Calculated properties

r2SCAN meta-GGA predicts that monoclinic MnOF2 (Cc) has a largest atomic moment of 2.16 μB, a magnetisation of 0.00 T and a lead of parallel spins over the best other order of -62 meV per magnetic atom.

r2SCAN meta-GGA gives hexagonal Mo3RbAs3 (P63/m) (remark: the magnetic order is undecided) a largest atomic moment of 0.09 μB, a magnetisation of 0.03 T, a size of the spin polarisation at Fermi level of 4 % and a lead of parallel spins over the best other order of 1 meV per magnetic atom.

r2SCAN meta-GGA gives tetragonal Fe17Ti3 (I4/mcm) a largest atomic moment of 2.98 μB, a magnetisation of 1.95 T, a size of the spin polarisation at Fermi level of 25 % and a lead of parallel spins over the best other order of 24 meV per magnetic atom.

r²SCAN+U predicts that Li4Fe4MoO10 (C2/m) has a largest atomic moment of 3.98 μB, a magnetisation of 1.14 T and a lead of parallel spins over the best other order of -36 meV per magnetic atom.

r2SCAN meta-GGA gives orthorhombic Mn3Ge2Sb (Cmcm) a largest atomic moment of 3.49 μB, a magnetisation of 1.05 T, a size of the spin polarisation at Fermi level of 11 % and a lead of parallel spins over the best other order of 23 meV per magnetic atom.

r²SCAN+U gives triclinic V2FeAgO7 (P-1) a largest atomic moment of 3.98 μB, a magnetisation of 0.00 T and a lead of parallel spins over the best other order of -4 meV per magnetic atom.

r²SCAN+rVV10 gives tetragonal BiMn2Li5P2 (I4/mmm) a largest atomic moment of 3.89 μB, a magnetisation of 0.00 T, a size of the spin polarisation at Fermi level of 0.0 % and a lead of parallel spins over the best other order of -433 meV per magnetic atom.

r²SCAN+U gives rhombohedral SnCoO3 (R3c) a largest atomic moment of 2.57 μB, a magnetisation of 0.00 T and a lead of parallel spins over the best other order of -17 meV per magnetic atom.

r²SCAN+rVV10 gives rhombohedral FeO3H3 (R3c) a largest atomic moment of 3.88 μB, a magnetisation of 0.00 T and a lead of parallel spins over the best other order of -230 meV per magnetic atom.

r2SCAN meta-GGA gives cubic AlMoMn2 (Fm-3m) a largest atomic moment of 3.39 μB, a magnetisation of 1.07 T, a size of the spin polarisation at Fermi level of 15 % and a lead of parallel spins over the best other order of 108 meV per magnetic atom.

r²SCAN+U predicts that orthorhombic FeSr3BaO5 (Cmcm) has a largest atomic moment of 3.32 μB, a magnetisation of 0.00 T and a lead of parallel spins over the best other order of -67 meV per magnetic atom.

In the lab, Fe2CuO4 (tetragonal spinel, I41/amd) shows a saturation magnetisation of 0.17 T. r2SCAN meta-GGA predicts that rhombohedral Fe2CuO4 (R3m) has a largest atomic moment of 3.84 μB, a magnetisation of 0.96 T, a size of the spin polarisation at Fermi level of 67 % and a lead of parallel spins over the best other order of -129 meV per magnetic atom.